First-principles data

Formula, Space group, Case, Method, Remark, Result
RuTi, Pm-3m, "Mo on Ti's site, rich limits set by the pure elements or spontaneous vacancies, ignoring other compounds", RPBE on r2SCAN geometries, not checked against measurements, "solution energy of Mo under Ru-rich conditions, relative to bulk Mo 0.43 eV; solution energy of Mo under Ti-rich conditions, relative to bulk Mo 1.91 eV"
amorphous SiO2 with 4.1 OH/nm², -, "HfI4 adsorbed on a full inhibitor layer of bis(dimethylamino)dimethylsilane (bound by SiMe2(NMe2)2 + H* → SiC4H12N* + C2H7N; 2.1 per nm²), less one molecule per cell,, 1.45 nm² cell", optB88-vdW//r2SCAN+rVV10, not checked against measurements; one patch of a glass that a learned potential made; the reference layer relaxed to a lower form; the slab has a lower form, E_ads of the molecule (negative = bound) -0.80 eV
decomposition of adsorbed Mo(CO)5 to adsorbed Mo(CO)4 and adsorbed CO on the Mo(110) surface, -, -, r2SCAN+rVV10//rev-vdW-DF2, "the same calculation in rev-vdW-DF2 missed its lab check; the barrier may be too low, as DFT didn't follow the whole path", energy barrier for the surface reaction from the adsorbed initial state 0.22 eV
"isolated Ti atom on substrate-free 1H-WSe2 single layer with a through-thickness Se divacancy, one Se atom missing from each face at the same lateral site", -, -, r2SCAN+rVV10, this method missed its lab check, "E_ads at the most favorable site, referenced to the isolated atom, positive for binding 4.36 eV; saddle-point energy for permeation relative to the free atom -2.02 eV; adsorption energy at the most stable site relative to bulk Ti, negative if more stable than the bulk 0.51 eV; energy relative to bulk Ti at the transition state for passing through 2.86 eV; lowest-energy-site energy with respect to an adatom on the pristine monolayer -2.82 eV; energy difference between the penetration transition state and an adatom on the pristine sheet, positive if the transition state is higher -0.47 eV"
Si(110) with one H on each top Si atom, -, "etch step I(g) → I (on its neighbour Si), with the surface's Si-Si parted (the first reaction of I• near the Si-Si chain bond of (*Si)(*SiH)2SiI), 1.25 nm² cell", HSE06-D3(BJ)//r2SCAN+rVV10 with a ωB97M-V cluster correction, r2SCAN+rVV10 missed its lab check on barriers; a barrierless path may exist; another bond may react more easily; semilocal DFT tends to lower or remove radicals' barriers; without the halogen atom's spin-orbit coupling, saddle-point energy relative to the separated reactants 0.03 eV
TiCl4(ads) → TiCl3(ads) + Cl(ads) on Al-terminated Al3Ti(110), -, -, r2SCAN+rVV10//rev-vdW-DF2, this method puts whole depositions too far uphill; may include the slab's own magnetism, energy of reaction with all species adsorbed separately 0.31 eV
clean anatase-TiO2(101) slab, -, "C atom (bonded to H and 2 O) of intact adsorbed HCOOH, coverage 0.86 per nm²", r2SCAN+rVV10, -, r(C-H) 1.10 Å; d_min(C–O) 1.23 Å; largest bonded C–O distance 1.29 Å; height above the topmost non-hydrogen atom of the adsorbate-free surface 2.1 Å
HfZrO4 (hafnium zirconate), No. 7, "titanium-on-hafnium substitution, polar orthorhombic phase, Hf and Zr in alternate (001) planes, charge +1, spin 1/2, about C1 symmetry, nucleus: Zr with 7 O at 2.03 to 2.29 Å, 2.29 Å from the atom with the most spin", DD-PBE0 on HSE06 geometries, "not checked against measurements; a lower, rearranged state exists", ⁹¹Zr quadrupole coupling constant CQ -37.9 MHz
amorphous phase of InGaZnO4 (3 K/ps quench), -, "O atom (neighbours Ga at 1.85 Å (which has 4 O), In at 2.13 Å (6 O), In at 2.25 Å (5 O); 2.73 Å from the defect) at an O vacancy (charge +1; the missing O was bonded to 3 In; nearest metals In at 1.8 Å, In at 2.3 Å, In at 2.4 Å, Ga at 2.9 Å and Ga at 3.5 Å)", HSE06 on r2SCAN geometries, a learned potential made the glass; it may ionize in a larger cell; this form is never the stable one in HSE06, s-like net spin within the atom's PAW radius 0.009 electrons; l = 1 projected spin population in the atom's PAW augmentation sphere 0.049 electrons
Nb-O bond breaking by HF(aq) in Nb2O5 modeled as a NbO(OH)2-ONbO(OH)2 cluster, -, "3 further explicit waters, etchant at 1 mol/L, a path on which the metal first binds the new group", LC-ωPBE-D3(BJ)/SMD//B3LYP-D4, "this method missed its lab check; a lower path may exist; the metal has fewer neighbors than in many solids, so may react far more easily than its film; the metal may hold too few waters; ωB97M-V's barriers on metals are below measured ones; forms with a further bridge, which can be much lower, were left out", Gibbs free energy of activation ΔG‡ at 25 °C for the greatest climb from the reactants or any previously reached minimum (whether or not on the path) 75.0 kJ mol⁻¹; base-10 logarithm of the per-bond Eyring rate in s⁻¹ at 25 °C and an etchant concentration of 1 mol L⁻¹ -0.3
monoclinic (P21/c) Hf0.5Zr0.5O2 with Al on 6.25% and Ga on 6.25% of cation sites and compensating vacancies on 3.12% of O sites, -, "stress-free, one quasi-random Hf14Zr14Al2Ga2O62 cell", DFT (r2SCAN), -, "tr(ε^S)/3 (static, relative) 18.2; smallest principal value of εr^S (static) 16.0; intermediate principal static κ at fixed strain 18.6; largest principal static relative permittivity ε^S 20.1"
"p(2×2)-O/Ir(111) (0.25 ML, fcc hollow)", -, "C atom (bonded to H, C and N, and to O of the surface) of intact adsorbed pyrrole, coverage 0.98 per nm²", PBEsol ΔSCF on r2SCAN+rVV10 geometries, "its lab check passed, but had no case like this; a bond of the surface opens", Fermi-referenced C 1s XPS binding energy calibrated to a single measured peak 286.43 eV
amorphous Al2O3 with 7.2 OH/nm², -, "trimethylgallium adsorbed on a full inhibitor layer of aniline (bound by aniline + OH* → C6H6N* + H2O; 4.5 per nm²), 1.11 nm² cell, gas at 10 Pa", transition-state theory on ωB97M-V//r2SCAN+rVV10, not checked against measurements; one patch of a glass that a learned potential made; the slab has a lower form; with estimated vibrations, "log10 of the equilibrium fractional coverage by the intact molecule at 250 °C, ignoring reactions -8.5"
a-In-Ga-O (cation ratio In:Ga = 3:1), -, "O atom (neighbours Ga at 1.88 Å (which has 4 O), Ga at 1.94 Å (5 O), In at 2.12 Å (5 O); 2.93 Å from the defect) at an O vacancy (charge 0; the missing O was bonded to 3 In and 1 Ga; nearest metals Ga at 1.6 Å, In at 1.9 Å, In at 2.4 Å, In at 2.5 Å and In at 3.7 Å)", LAK on r2SCAN geometries, such values missed their lab check; a learned potential made the glass, ¹⁷O quadrupolar coupling constant C_Q 6.16 MHz; electric field gradient asymmetry parameter 0.40
bare Cu(111), -, "reaction [C4H10O3P]* + Ru(tmm)(CO)3 → [C4H10O3P]Ru(tmm)(CO)2* + CO (Ru(tmm)(CO)3 = tricarbonyl(trimethylenemethane)ruthenium) at a full inhibitor layer of butylphosphonic acid (bound by BuPO3H2 → PC4H10O3* + ½ H2; 5.4 per nm²), less one molecule per cell,, 1.48 nm² cell", optB88-vdW//r2SCAN+rVV10, not checked against measurements; the reference layer relaxed to a lower form, reaction energy from the separated reactants to the separated products 3.15 eV
the gas-phase dissociation TiMeF → TiMe + F, -, -, r2SCAN-D4//ωB97X-D3(BJ), not checked against measurements, BDE(0 K) 6.40 eV
amorphous In-Ga-Zn-O (In:Ga:Zn = 4:1:1), -, "O atom (bonded to 3 In and 1 Zn; 2.87 Å from the defect) at interstitial H (charge -1; as H on metal; nearest metals In at 1.8 Å, In at 1.9 Å, Zn at 3.1 Å, In at 3.3 Å and Ga at 3.3 Å)", HSE06 on r2SCAN geometries, such values missed their lab check; a learned potential made the glass; usually not the lowest form at this charge, ¹⁷O quadrupolar coupling constant C_Q -1.72 MHz
fluorosilicate glass (SiOF) with 7% F (modelled as Si36F8O68), -, "reaction Si-F + HBr → Si-Br + HF of one molecule with one Si-F bond, at one 1.58 Å bond picked as typical, with the attacked Si bonded to F at 1.58, O at 1.60, O at 1.60 and O at 1.63 Å, and the leaving F to 1 Si", r2SCAN on r2SCAN+rVV10 geometries, "barely checked against measurements; the glass is a bond-switching model; probably about 0.2 eV too low, to judge by coupled cluster on molecules", saddle-point energy (isolated molecule + pristine glass taken as zero) 1.94 eV; activation energy Ea from the lowest-energy pre-reaction state at the bond 1.77 eV
O vacancy near the SiO2/4H-SiC(11-20) interface, -, "4.7 Å into the amorphous SiO2 from interface 2, at a site bonded to 2 Si, Fermi level at the VBM of 4H-SiC, against O2 molecules", hybrid DFT (HSE06), one site in one model; not converged with the cell's size; not checked against measurements, defect formation energy E_f for q = +2 3.44 eV
"aqueous conversion of [MoCl2(OH)4]²⁻ (octahedral, triplet) to [MoOCl2(OH)2]²⁻ (trigonal bipyramidal, singlet)", -, balanced by liquid water, ωB97M-V/SMD//B3LYP-D4 with no outer waters, not checked against measurements, change in standard Gibbs free energy at 25 °C 6.5 kJ mol⁻¹
CrB-type scandium monosilicide, -, -, DFT (PBEsol), not checked against measurements, "(ħω_p,a)² 5.51 eV²; squared Drude plasma frequency (ħω_p)² along b 8.39 eV²; squared Drude plasma frequency (ħω_p)² along c 32.7 eV²"
the reaction CHCHCHCHC* + O* → CCHCHCHC* + OH* on Rh(111), -, -, optB88-vdW//rev-vdW-DF2, not checked against measurements, energy of reaction with all species adsorbed separately 0.05 eV
gas-phase dissociative electron attachment e⁻ + SiEt(OMe)2 → Si(OMe)2 + C2H5⁻, -, -, CCSD(T)//ωB97X-D3(BJ), not checked against measurements, thermochemical onset at 0 K 1.73 eV
"bilayer InSe (parallel, AbbA BccB → AbbA CaaC sliding)", -, "under a vertical pressure of 8 GPa, sites lettered from the bottom, anions in capitals", optB86b-vdW, not checked against measurements, a (fixed at the monolayer value) 4.022 Å; change in electrostatic potential difference across the slab (vacuum above minus vacuum below) 20.6 mV; switchable 2D polarization (half the absolute change in out-of-plane dipole moment per unit area) 0.091 pC/m; C11 component of the monolayer's 2D stiffness tensor 52.7 N/m; C12 component of the monolayer's 2D stiffness tensor 14.4 N/m
gas-phase reaction MoO2Br2 + Si(OH)(CH3)(OSiH3)2 → MoO(OSi(CH3)(OSiH3)2)(OH)Br2, -, second reactant: a molecular model of a silanol beside a methyl; surface modeled: a low-k organosilicate, ωB97M-V//ωB97X-D3(BJ), not checked against measurements, ΔH‡(298 K) relative to separated reactants on the singlet surface 61.5 kJ mol⁻¹
gaseous Ru(O2CH)⁺, -, "triplet, cation of: (formato)ruthenium", r2SCAN-D4//ωB97X-D3(BJ), -, electronic spin-state splitting E_quintet − E_triplet 0.19 eV
amorphous In-Ga-Zn-O (In:Ga:Zn = 1:1:2), -, "O atom (bonded to 1 In and 3 Zn at 1.92 to 2.34 Å), defect-free, quenched sample 5", LAK on r2SCAN geometries, such values missed their lab check; a learned potential made the glass, ¹⁷O quadrupolar coupling constant C_Q 3.10 MHz
CF3 + I channel of gas-phase CF3I dissociation, -, -, CCSD(T)//ωB97X-D3(BJ), not checked against measurements, BDE(0 K) 2.24 eV
"bare, unpassivated (110) NiAl", -, "F atom (bonded to 2 Al of the surface; one of 2 alike) of reacted XeF2 (split into Xe (with no bond to the surface) and 2 × F (on Al)), coverage 1.08 per nm²", PBEsol ΔSCF on r2SCAN+rVV10 geometries, not checked against measurements; other products may be lower, F 1s binding energy shift relative to F bonded to Xe in gas-phase XeF2 (work function of the adsorbate-free surface added) -1.69 eV
"freestanding (110)-oriented film of rocksalt ZnO (Fm-3m, 3 cation layers thick)", -, bare, r2SCAN+rVV10, not checked against measurements; it may have no barrier to the lower form; only metastable, "out-of-plane distance between metal-ion layers 1 and 2, numbered from each free surface and averaged over the two 1.423 Å"
potassium–indium neutral-atom pair in isolation, -, "lowest electronic state found, spin-unrestricted", scalar-relativistic r2SCAN, -, number of spin-up minus spin-down electrons with the atoms 0.6 Å apart 2; number of spin-up minus spin-down electrons with the atoms 0.7 Å apart 2; number of spin-up minus spin-down electrons with the atoms 0.8 Å apart 2; number of spin-up minus spin-down electrons with the atoms 0.9 Å apart 2; number of spin-up minus spin-down electrons with the atoms 1 Å apart 2; number of spin-up minus spin-down electrons with the atoms 1.1 Å apart 2
Hf2Hg, No. 139, r2SCAN structure, LAK, the lattice has imaginary phonons at 295 K in one or more functionals, ⟨vF⟩ 5.37 ×10⁵ m/s